Compound  Space group  System  Method  Remark  Result
amorphous multicomponent oxide with In, Ga and Zn cations in a mole ratio of 1:3:6  -  Ga atom (bonded to 4 O; 3.73 Å from the defect) at an O vacancy holding two H (charge +2; as one H on metal and a hydroxyl; the missing O was bonded to 1 Ga and 3 Zn; nearest metals Ga at 1.8 Å, Zn at 2.1 Å, Zn at 2.3 Å, Zn at 2.8 Å and Zn at 3.3 Å)  DFT-r2SCAN  not checked against measurements; a learned potential made the glass; the structure isn't a minimum in HSE06; without the cell's charged background, about 0.2 eV higher per unit of positive charge; with the core hole its sign may differ  initial-state Ga 1s core-level shift (CLS) from the mean Ga binding energy in the defect-free film 0.59 eV; initial-state Ga 1s core-level shift (CLS) from the same atom's binding energy in the pristine structure -0.01 eV
amorphous multicomponent oxide with In, Ga and Zn cations in a mole ratio of 2:1:2  -  In atom (bonded to 6 O; 3.63 Å from the defect) at interstitial H (charge -1; as H on metal; nearest metals Ga at 1.6 Å, Ga at 2.1 Å, Zn at 2.9 Å, Ga at 3.2 Å and Ga at 3.2 Å)  DFT-r2SCAN  not checked against measurements; a learned potential made the glass; usually not the lowest form at this charge; without the cell's charged background, about 0.2 eV higher per unit of positive charge; with the core hole its sign may differ  initial-state In 1s core-level shift (CLS) from the mean In binding energy in the defect-free film -0.32 eV; initial-state In 1s core-level shift (CLS) from the same atom's binding energy in the pristine structure -0.01 eV
self-trapped-hole peroxide center with net charge +2 in amorphous In-Ga mixed oxide ([In]:[Ga] = 3:1)  -  on atoms within a few Å of an O site at the VBM, initially bonded to Ga (1.90 Å), In (2.13 Å) and In (2.18 Å)  HSE06 (relaxed in HSE06)  a learned potential made the glass; not checked against measurements, and a related check on crystals missed; one site in one model; includes a lasting rearrangement of the glass  (0/2+) level's depth below the conduction band minimum 1.16 eV; (+/2+) level's depth below the conduction band minimum 0.83 eV; (0/2+) level relative to the valence band maximum 1.17 eV; (+/2+) level relative to the valence band maximum 1.49 eV
reaction of adsorbed H₂ with adsorbed Cl to form adsorbed HCl and adsorbed H on iridium (111)  -  -  RPBE//rev-vdW-DF2  only an estimate, as no saddle converged  ETS − EIS, with the reactants adsorbed separately as the initial state 0.28 eV
β-silicon nitride  -  complex formed by C replacing N and an O interstitial (C_N–Oᵢ), charge +2, spin 1/2, on the N site with 3 Si at a mean 1.73 Å, about C1 symmetry, nucleus: Si with 4 N at 1.70 to 1.92 Å, 2.75 Å from the atom with the most spin  r²SCAN on HSE06 geometries  -  spin density integrated over the atom's Voronoi cell 0.024 electrons
gas-phase dissociation TaCl(OEt)⁻ → Ta(OEt) + Cl⁻  -  -  ωB97M-V//ωB97X-D3(BJ)  not checked against measurements; a ground state's spin is unsure  dissociation energy D_0 2.67 eV
amorphous Al2O3 with 7.2 OH per nm²  -  reaction O-H* + MoO2Cl2 → O-MoO2Cl* + HCl at a full inhibitor layer of aniline (bound by aniline + OH* → C6H6N* + H2O; 4.5 per nm²), less one molecule per cell,, 1.11 nm² cell  r²SCAN+rVV10  not checked against measurements; from a constrained structure, not a true saddle; one patch of a glass that a learned potential made; the slab has a lower form  apparent activation energy relative to the separated reactants 0.00 eV; activation energy from the adsorbed state 0.62 eV
initially bare TiN(111), ending in Ti, after replacing 6.5 N per nm² by 3 Cl each  -  0.93 nm² surface cell  r²SCAN+rVV10  a rebuilt layer, which a real surface needn't reach; from a provisional projection; r2SCAN+rVV10's magnetism here may be an artefact; the slab may be too thin  initial-state average ICOHP of the back bonds to N left unbroken, for surface Ti that gains 1 added Cl neighbors -3.15 eV; mean ICOHP of the intact Ti–N back bonds after modification, for surface Ti bonded to 1 added Cl -3.28 eV
surface reaction C5H5* → cyclo[CCHCHCHCH]* + H* on NiSi₂(111) (Si termination)  -  -  rev-vdW-DF2  -  transition-state C–H bond length for the bond being broken 1.75 Å; TS imaginary mode frequency with a frozen slab (absolute value) 822 cm⁻¹; q_ads(TS), net Bader charge -1.61 e; ZPE difference between transition state and initial state -0.17 eV
Al(N,N'-dimethylacetamidinate)Cl₂ fragment on Al/Ni-terminated NiAl(110)  -  Me-amd: N,N'-dimethylacetamidinate  detailed balance with unit sticking on rev-vdW-DF2  this method missed its lab check on binding energies  log10 of the desorption rate constant in s⁻¹ at 200 °C 3.9; log10 of the desorption rate constant in s⁻¹ at 300 °C 6.6; log10 of the desorption rate constant in s⁻¹ at 400 °C 8.4
ruthenium aluminide  Pm-3m  Cl bound to the Al vacancy, Cl neighbouring 8 Ru and 6 Al, vacancy creation included, Cl from HCl precursor giving off H₂, Al removed to its elemental phase  r²SCAN+rVV10 on rescaled r²SCAN geometries  not checked against measurements  E_sol (no ZPE) 5.08 eV; energy of dissolution (r2SCAN ZPVE included) 5.06 eV
gaseous RuF3⁻  -  anion of: ruthenium trifluoride  ωB97M-V//ωB97X-D3(BJ)  -  2S+1 (ground state) 5
first transition state in the aqueous cleavage of the Si-Si bond of SiH2-SiH2 in the ring SiH2(SiH2)3 (a cluster model of amorphous silicon) by OH⁻  -  3 further explicit waters, etchant at 1 mol/L, direct path with no adduct; at this point: Si-O forms and Si-Si breaks  ωB97M-V/SMD//B3LYP-D4  -  Si–Si(leaving group) Wiberg bond index 0.93; IAO-derived charge of the silicon center 0.29 e; q_IAO(leaving Si) 0.15 e; Wiberg bond order of the Si–O bond being formed 0.09
the gas-phase ligand exchange MoOCl4 + AlH(CH3)2 → MoH(O)Cl3 + Al(CH3)2Cl  -  -  CCSD(T)//ωB97X-D3(BJ)  not checked against measurements; a lower saddle may exist; its basis overbinds saddles with such heavy atoms, so the barrier is probably too low  enthalpy change at 298 K from the separated reactants to the singlet activated complex of step 2 of 2 -110.0 kJ/mol
CuInP₂S₆ single layer adopting the CuInP₂S₆-type lattice  -  +2% in-plane biaxial strain, relaxation started from the polar phase, upward polarization  DFT (LDA)  not checked against measurements  unit-cell parameter 6.105 Å; thickness d (outermost atomic plane to outermost atomic plane) 3.30 Å; vertical 2D polarization (up is positive) 3.660 pC/m; electrostatic potential offset of the upper vacuum from the lower vacuum 0.413 V; mean in-plane 2D stress (positive if tensile) 1.76 N/m
bare tungsten(110)  -  reaction [C3H9O3Si]* + Hf(NMe2)4 → NMe2* + [C3H9O3Si]Hf(NMe2)3* (Hf(NMe2)4 = tetrakis(dimethylamido)hafnium) at a full inhibitor layer of trimethoxy(phenyl)silane (bound by SiPh(OMe)3 → SiC9H13O3* + ½ H2; 1.3 per nm²), 1.48 nm² supercell  rev-vdW-DF2//r²SCAN+rVV10  not checked against measurements  ΔEr for forming the adsorbed products from the non-interacting reactants -1.12 eV
aqueous C4H7NO4  -  singlet, closed by a hydrogen bond from an acidic OH to another of its oxygens, protonated at amine N and carboxyl O; ligand, in any protonation state: L-aspartate  B3LYP-D4/C-PCM with no outer waters  -  maximum harmonic vibrational wavenumber 3492 cm⁻¹
LiNbO3-type lithium tantalate  -  Ru interstitial (Ruᵢ)  DFT-HSE06  a lower state may be missing; less sure for a partly filled d or f shell; an unsure finite-size correction; the host's gap is unsure; this method missed its lab check  (4+/5+) level relative to the valence band maximum 1.46 eV; (4+/5+) level's depth below the conduction band minimum 4.02 eV
low-density a-InGaZnO₄ model with ρ = 5.53 g·cm⁻³  -  Zn atom (bonded to 3 O at 1.87 to 2.04 Å), pristine, quenched model 8  LAK on r²SCAN geometries  such values missed their lab check; a learned potential made the glass; the sign means little, as η is near 1  ⁶⁷Zn quadrupole coupling C_Q (eQV_zz/h) 46.3 MHz
the gas-phase reaction GaMe2I → GaMe2 + I  -  -  CCSD(T)//PBE0-D3(BJ)  not checked against measurements  bond dissociation enthalpy at 298 K 334.1 kJ/mol
formation of 2 chlorine adatoms from adsorbed Cl₂ on silicon-terminated IrSi(011) in the b < a < c cell setting  -  -  rev-vdW-DF2  this method missed its lab check; no saddle, as the path falls straight to the products; a reactant or product has no intact minimum  Ea,app along the proposed path (gas-phase reactant as reference) -1.28 eV
gas-phase dissociative electron attachment e⁻ + Zr(MeCp)2 → Zr(MeCp) + MeCp⁻  -  -  PBE0-D3(BJ)//ωB97X-D3(BJ)  not checked against measurements; a ground state's spin is unsure  thermodynamic energy threshold E_thr at 0 K 3.11 eV
Bi_S point defect in suspended monolayer 1T-SnS₂  -  -  r²SCAN+rVV10  such values missed their lab check  (0/+) level relative to the valence band maximum 1.14 eV; donor ionization energy (0/+) 0.81 eV; ε(+1/0) − E_vac -5.97 eV; acceptor ionization energy (-/0) 1.41 eV; (-/0) level's depth below the conduction band minimum 0.55 eV; ε(0/-1) − E_vac -5.71 eV
an In dangling bond (backed by two As and one O) near the interface of HfO2 on In-terminated InAs(001)  -  0.2 Å into the InAs from interface 1, the upper cation-terminated (001) face of InAs against HfO2  DFT-HSE06  one site in one model; one charge is only metastable; this method failed its lab check on Si and SiC  (+1/0) charge transition level above the VBM of InAs 1.01 eV; (+1/-1) charge transition level above the VBM of InAs 1.00 eV; (0/-1) charge transition level above the VBM of InAs 0.99 eV
gaseous GeH3(SiH3)  -  name: (silyl)germane  B2GP-PLYP-D3(BJ)//ωB97X-D3(BJ)  -  IP_vert 10.43 eV
gas-phase reaction Sn(NHMe)4 → SnH(NHMe)3 + HN=CH2  -  -  transition-state theory on r²SCAN-D4//PBE0-D3(BJ)  not checked against measurements  log10 of the high-pressure-limit unimolecular rate constant k∞ in s⁻¹ at 200 °C -10.2; log10 of the high-pressure-limit unimolecular rate constant k∞ in s⁻¹ at 300 °C -6.1; log10 of the high-pressure-limit unimolecular rate constant k∞ in s⁻¹ at 400 °C -3.2
Sc3MgRu2  P4/mmm  -  DFT-PBEsol  not checked against measurements  electron-phonon coupling strength λ 0.241; transport e-ph coupling strength in the a direction, λtr,a 0.237; transport electron-phonon coupling constant λtr along c 0.233; ωln (log-averaged phonon frequency) 18.6 meV
rocksalt-structured Al₀.₈₃Sc₀.₁₇N with substitutional Y at a cation fraction of 4.17%  -  unstressed, disorder represented by a single Al₃₈Sc₈Y₂N₄₈ quasirandom cell  DFT-r2SCAN  the same calculation in r2SCAN+rVV10 missed its lab check  E − Ewz 288.4 meV per formula unit
third intermediate in the aqueous cleavage of the Si-N bond of SiF2-NH in the ring SiF2NH(SiH2NH)2 (a cluster model of silicon nitride) by HF  -  3 further explicit waters, etchant at 1 mol/L, associative path; at this point: adduct  B3LYP-D4/C-PCM  -  Si–N distance to the leaving group 1.965 Å; new Si–O bond length 1.897 Å; angle of the new bond relative to the bond to the leaving group 173 degrees
reaction Al(CH3)* + H* → Al* + CH4* on Al-terminated θ-CuAl2(001)  -  -  r²SCAN+rVV10//rev-vdW-DF2  this method puts whole depositions too far uphill  reaction energy at infinite separation of the adsorbed species -0.33 eV
gas-phase DEA channel CF₃CH₂CF₃ + e⁻ → CF₃CH₂ + CF₃⁻  -  parent molecule: 1,1,1,3,3,3-hexafluoropropane  ωB97M-V//ωB97X-D3(BJ)  not checked against measurements  thermodynamic energy threshold E_thr at 0 K 2.40 eV
step in which surface-bound Al(CH₃CH(CH₂)CH₃)3 and CoCl₂ react to leave Al(CH₃CH(CH₂)CH₃)3Cl and CoCl bound to the (110) face of CoAl terminated by aluminum and cobalt  -  -  harmonic transition-state theory on r²SCAN+rVV10//rev-vdW-DF2  the same calculation in rev-vdW-DF2 missed its lab check on barriers; the energy of spin polarization is rev-vdW-DF2's; the program warned about an electronic state; may be too high, as its change with spin is borrowed; only an estimate, as no saddle converged; the slab's lower magnetic state isn't used  log10 of the forward rate constant in s⁻¹ at 200 °C, per site at unit coverages 10.5; log10 of the forward rate constant in s⁻¹ at 300 °C, per site at unit coverages 10.8; log10 of the forward rate constant in s⁻¹ at 400 °C, per site at unit coverages 11.0; log10 of the site-normalized backward rate constant in s⁻¹ at unit coverages, 300 °C 12.7